DFT results

crystal & space group & case & functional & remark & result \\
\hline
TiNbAlN & P-6m2 & - & rMS-RPBEl & - & density of states within about 0.4 eV of the Fermi energy 0.435 states/eV per atom \\
EuHg & Pm-3m & - & HSE06 & - & net magnetic moment μ 3.55 μ_B/atom \\
Cd4Zn4SSe7 & Pm & Tl-for-Cd substitution (site 4 of 4), site fraction 1/8 & PBEsol & doubtful & net spin magnetization integrated over the cell 0.259 Bohr magnetons; maximum site-projected spin moment 0.048 Bohr magnetons \\
AuBiTe(0 0 1) surface & P213 & 6.9 Å slab & HSE12s & doubtful: it includes the strain energy of another functional's geometry & γ_surf 0.18 J/m2 \\
Ta5Ru3 & P4/mmm & Sc substituting for Ta (site 3 of 3), 1 in 20 & PET-OMat-S (machine-learned potential) & - & substitutional energy -0.48 eV \\
BiSbSi3S9 & P63 & - & LAK & doubtful: it includes the strain energy of another functional's geometry & mixing enthalpy with respect to P63/m Bi2Si3S9 and P63/m Sb2Si3S9 1.798 meV/atom \\
YNbSe4 & I41/a & - & CAM-B3LYP & - & computed bandgap 3.73 eV \\
Y2Ni4CuAs3 & P-4m2 & neutral Ni-on-As antisite (5-fold site), 30-atom cell, from the pure elements & r²SCAN+rVV10 & - & ΔEf 2.90 eV \\
Sc3RhAu2 & P4/mmm & (110) surface, 9.3 Å film & r²SCAN+SOC & - & E_vac − EF 3.65 eV \\
Ba7Bi3O2 & I4/mmm & neutral Ba vacancy (site 2 of 3), 24-atom host supercell, chemical potentials taken from the elemental phases & r²SCAN & - & ΔEf 1.35 eV \\
Fe3Ni(0001) surface & R-3m & 5.7 Å slab & r²SCAN+rVV10 & - & net magnetic moment μ 2.36 μ_B/atom \\
cadmium metastannate & Pnma & Bi-for-Sn substitution, site fraction 1/8 & r²SCAN+D3(BJ)-ATM & - & substitutional energy 3.18 eV \\
Ga2AlN3(1 1 0) surface & C2221 & 8.5 Å slab & r²SCAN+D3(BJ)-ATM+SOC & - & EA 5.66 eV \\
LaAuAsH & P3m1 & (11-20) surface, 6.5 Å film & HSE06 & - & computed Eg^dir 1.386 eV \\
ordered TaSe1.5Te0.5 & P-6m2 & Cl-for-Se substitution (site 3 of 3), site fraction 1/18 & r²SCAN+D3(BJ) & - & unit cell dimension a 3.489 Å; c 26.50 Å; average distance from the impurity site to the 3 nearest atoms 2.580 Å; relative change in volume per atom -0.554 % \\
Ba5Bi2P & P-1 & C substituting for P, 1 in 4 & r²SCAN & - & density of states within about 0.4 eV of the Fermi energy 0.532 states/eV per atom \\
Zn3Ga2Se6 & R3 & neutral Ga vacancy (site 1 of 2), 44 atoms per supercell & DSH & - & computed widest band gap in the vicinity of the Fermi level 1.704 eV; net spin magnetization integrated over the cell 3 Bohr magnetons; maximum site-projected spin moment 0.458 Bohr magnetons \\
Pd2NiAu3Sn6(1 1 0) surface & C2/m & 4.0 Å slab & SOGGA & - & computed bandgap 0.00 eV \\
In4N3P & P3m1 & neutral In vacancy (site 4 of 4), 32-atom host supercell, chemical potentials taken from the elemental phases & LDA & doubtful: it includes the strain energy of another functional's geometry & ΔEf 4.81 eV \\
TaRu(1 1 0) surface & Cmmm & 9.0 Å slab & v2-sregTM & - & E_vac − EF 4.59 eV \\
PdZn5(0 1 0) surface & Amm2 & 5.6 Å slab & r²SCAN & - & ⟨dNN⟩ 2.514 Å; film thickness (nucleus to nucleus) 6.202 Å; minimum interatomic distance 2.491 Å \\
Mg6VZnO8 & P4/mmm & Cl-for-O substitution (next to 2 Mg, 2 V and 2 Zn), dopant: Cl, 6.25% & r²SCAN & - & unit cell dimension a 4.316 Å; c 8.675 Å; average distance from the impurity site to the 6 nearest atoms 2.336 Å; relative change in volume per atom 6.528 % \\
Fe3Co2 & I4/mmm & (001) surface, 21.1 Å film & r²SCAN & - & net magnetic moment μ 2.48 μ_B/atom \\
sodium titanium disulfide & - & (11-20) slab, roughly 10 Å in thickness, outermost Na sites occupied by Li & LDA & doubtful & E_vac − EF 4.47 eV \\
Au3In2Sb & Cmcm & - & PBEsol & - & formation energy per atom -0.18 eV per atom \\
ScTiN(1 0 0) surface & Pnma & 5.3 Å slab & PBEsol & doubtful: the cells may differ in a second way, such as a distortion that only some of them made, so their differences needn't come from the stated change & γ_surf 1.80 J/m2 \\
Ru3Co2Cu & Amm2 & - & PET-OMat-S (machine-learned potential) & - & average volume per atom 12.6 A^3/atom \\
TiTa2(1 1 0) surface & I4/mmm & 7.0 Å slab & PBEsol+SOC & - & γ_surf 2.36 J/m2 \\
scandium niobate(1 1 0) surface & C2/m & 11.1 Å slab & PBEsol & - & E_vac − E_VBM 7.02 eV \\
NaBC & P-6m2 & Ge-for-B substitution, site fraction 1/12 & AM05 & - & computed widest band gap in the vicinity of the Fermi level 0.360 eV; computed energy gap between occupied and unoccupied states 0.000 eV \\
Ti2Ru & I4/mmm & - & r²SCAN & - & density of states within about 0.2 eV of the Fermi energy 0.967 states/eV per atom; mean Fermi speed 3.050 10⁵ m/s \\
Chevrel-phase Mo6BiSe8 & - & - & r²SCAN & - & unit cell dimension a 9.626 Å; c 11.88 Å \\